Crystal & Symmetry & Theory & Result \\
\hline
AuGa$_{3}$Ti$_{2}$ & Imm2 & r²SCAN & real part of the relative permittivity at 633 nm 6.0; ε″(633 nm) 19 \\
Ir$_{2}$SnTi$_{2}$ & P4/mbm & r²SCAN & interband ε$_{2}$ at 3 eV 23; interband ε$_{2}$ at 5 eV 12 \\